Calculated properties

BEEF-vdW on rev-vdW-DF2 geometries run on bare Co(0001), ordered monolayer of the thiol C11H24S (R-SH → RS* + ½ H2, R = undecyl) (remark: not checked against measurements; a small difference, which magnifies errors) finished: differential reaction energy per molecule from 3.81 to 4.76 molecules/nm² (negative = favorable) = -1.7 eV, differential reaction energy per molecule from 4.76 to 5.44 molecules/nm² (negative = favorable) = -1.9 eV
HISS run on alpha-quartz SiO2 [#154], iron at an interstitial site, total spin moment of 3 μB in the +1 charge state and 4 μB in the 0 charge state, with a metastable structure in the 0 charge state (remark: such values missed their lab check) finished: ΔE_rel at q = +1, initial geometry q = 0 = 3.02 eV, Huang–Rhys factor in charge state +1, starting from the geometry of charge state 0 = 75, effective phonon energy ħΩ in charge state +1, along the +1/0 configuration coordinate = 37 meV, effective phonon energy ħΩ in charge state 0, along the +1/0 configuration coordinate = 30 meV, full width at half maximum of the emission band at 0 K for hole capture at charge 0 = 0.71 eV
transition-state theory on r²SCAN+rVV10 run on hydrogenated amorphous silicon carbonitride (a-SiCN:H, 39 at.% H, Si36N22C28H54 cell), reaction Si-CH3 + H2 → Si-H + CH4 of one molecule with one Si-CH3 bond, for one representative 1.87 Å Si–C bond, attacked Si coordinated by 2 N and 2 C, leaving C by 3 H and 1 Si, at 107°, 111° and 115° to the breaking bond (remark: not checked against measurements; the glass is a bond-switching model; other bonds change too; no tunnelling or back reaction) finished: log₁₀(k0/s⁻¹) at 25 °C, with the zero-point term absorbed into the prefactor k0 = 11.7, log10 rate coefficient (s⁻¹, molecule already at the bond, 400 °C) = -10.2, log10 of the reaction rate per bond in s⁻¹ at 400 °C, in equilibrium with the gas at 1 bar = -14.4, log₁₀(k0/s⁻¹) at 400 °C, with the zero-point term absorbed into the prefactor k0 = 11.6, log10 rate coefficient (s⁻¹, molecule already at the bond, 900 °C) = -1.1, log10 of the reaction rate per bond in s⁻¹ at 900 °C, in equilibrium with the gas at 1 bar = -5.2
r2SCAN run on Ru [P63/mmc], in uniaxial strain normal to (10-10), lateral lattice held finished: volumetric strain at a tensile strain of 1.2% = 1.2 %, volumetric strain at a tensile strain of 3% = 3.0 %, volumetric strain at a tensile strain of 6% = 6.0 %, volumetric strain at a tensile strain of 9% = 9.0 %, volumetric strain at a tensile strain of 12% = 12.0 %
r²SCAN on HSE06 geometries run on diamond (C), arsenic–vacancy pair, charge +1, spin 1, about D3d symmetry, nucleus: C with 4 C at 1.51 to 1.56 Å, 1.51 Å from the atom with the most spin, mean of 12 alike finished: spin-up minus spin-down electron count in the atom's Voronoi cell = 0.010 electrons
r2SCAN run on indium gallium oxide (amorphous, 1 In per 5 Ga), Ga atom (neighbours O at 1.82, 1.83, 1.84 and 1.88 Å; nearest metal Ga at 3.03 Å; 3.05 Å from the defect) at interstitial H (charge 0; as H on metal; nearest metals Ga at 2.1 Å, Ga at 2.1 Å, Ga at 2.6 Å, Ga at 3.0 Å and Ga at 3.1 Å) (remark: a learned potential made the glass; this method's Ga and In couplings were 30 to 70% too small in two measured radicals; the isotropic part lacks core polarization; this form is never the stable one in HSE06) finished: ⁶⁹Ga isotropic hyperfine coupling constant = -18.9 MHz, ⁶⁹Ga principal hyperfine coupling (smallest in magnitude) = -17.6 MHz, ⁶⁹Ga HFC tensor principal value of intermediate magnitude = -19.2 MHz, largest-magnitude ⁶⁹Ga A-tensor principal component = -19.9 MHz
optB88-vdW//rev-vdW-DF2 run on Co5B16 [Pmma] (remark: not checked against measurements) finished: formation energy per atom = -0.14 eV per atom
r²SCAN+rVV10 run on HfO2:Ba (3.12 cat%) in the monoclinic P21/c phase with compensating V_O on 1.56% of sites, epitaxially strained to the (111) plane of the polar phase at -2% biaxial strain, in its own lowest-energy orientation, single Hf31BaO63 SQS (remark: the monoclinic phase is strongly distorted) finished: ECN(Ba) = 6.2, average length of bonds to Ba = 2.557 Å, ECN(Hf) = 6.3, average length of bonds to Hf = 2.107 Å, ECN(O) = 3.2, average length of bonds to O = 2.111 Å
r2SCAN run on indium gallium oxide (amorphous, 2 In per 1 Ga), O atom (bonded to 3 In at 2.08 to 2.12 Å), quenched, defect-free, sample ID 1 (remark: such values missed their lab check; a learned potential made the glass) finished: NQCC C_Q for ¹⁷O = 4.55 MHz, electric field gradient asymmetry parameter = 0.52
a mean-field microkinetic model on optB88-vdW//rev-vdW-DF2 (worse than guessing on published processes) run on molybdenum thermal ALD on the Mo(110) surface by alternating Mo(C6H6)(CO)3 and O2 pulses, doses: 10 Pa for 2 s then 100 Pa for 10 s, with 5 s purges (remark: this model missed its lab check; the model has no sink for the precursor's carbon, so any that stays limits growth; saturation is unsure, as dense layers rebuild the surface; no growth of Mo, with solid MoO2 favoured; that may be false, as this functional puts deposition too far uphill; the precursor alone deposits more if its residues can form a compound; the lack of growth may be false, as a ligand can't leave in the model; a gap in growth may be false, as a full layer can jam in the model) finished: net GPC (Mo, 300 °C) = 0.00 atoms/nm²
RPBE run on Co solute atom at the [1-10]-axis Σ11 symmetric tilt CSL boundary on the (113) plane of fcc Ir, one impurity atom per 0.86 nm² (remark: only its sign in r2SCAN was checked against measurements) finished: Rice-Wang change in work of separation per solute atom, solute at its most stable site on either fracture surface (negative if embrittling) = -0.08 eV
r²SCAN with HSE06 band edges run on argutite (GeO2), tungsten at an interstitial site, growth conditions chosen to minimise the dopant's formation energy, W chemical potential -1.15 eV referenced to the element (remark: a lower state may be missing; not checked against measurements) finished: formation energy in the +2 charge state with the Fermi level at the valence band maximum = 1.99 eV
RPBE-D3//r²SCAN+rVV10 run on AlMe3 adsorbed on bare bixbyite Y2O3(111), coverage 0.52 per nm², intact (remark: not checked against measurements) finished: binding energy relative to ½ Al2Me6(g) (negative = more stable than the free dimer) = -2.05 eV
RPBE on r²SCAN+rVV10 geometries run on MFM capacitor at V = 0 (film: Pca21 Hf0.5Zr0.5O2 (001), both electrodes: Pd (111)), 8-cation-plane slab with ordered cations, fcc Pd epitaxially strained to the slab, atomically abrupt contacts, no domain walls, zero of polarization at cubic fluorite (remark: the same calculation in r2SCAN+rVV10 missed its lab check; the electrode is strained by up to 5.4%; includes any change in the interface's bonding) finished: change in electron Schottky barrier height on polarization reversal (P away from minus toward the electrode) = -0.30 eV
r²SCAN-D4/SMD//B3LYP-D4 run on aqueous cleavage of the Zn-O bond of Zn(OH)(H2O)2-OIn(OH)2(H2O) (a cluster model of an oxide of In, Ga, Zn or Sn, such as IGZO or ITO) by H2O2 (keeping its O-O bond), 3 additional explicit waters, etchant concentration 1 mol/L, via initial coordination of the entering group to the metal (remark: this method missed its lab check; the change with temperature is unreliable; the metal has fewer neighbors than in many solids, so may react far more easily than its film; the metal may hold too few waters; ωB97M-V's barriers on metals are below measured ones; forms with a further bridge, which can be much lower, were left out) finished: log10 of the Eyring rate constant per bond (s⁻¹) at 80 °C and 1 M etchant = 8.4
RPBE + transition-state theory with r²SCAN vibrations run on adsorbed atomic Ta on Si/Ta-terminated TaSi2(11-20) (C40 structure), bulk-truncated surface, most stable termination (remark: the same calculation in r2SCAN missed its lab check on pure metals' adatoms; a lower path may exist; this ideal face wouldn't be stable in equilibrium) finished: log10[Dd (cm²/s)] along [001] at T = 300 °C = -31.3, log10(δD_s / cm³ s⁻¹) at 100 °C along [001], stoichiometric crystal = -67.3, log10(δD_s / cm³ s⁻¹) at 300 °C along [001], stoichiometric crystal = -47.1, log10(δD_s / cm³ s⁻¹) at 400 °C along [001], stoichiometric crystal = -41.5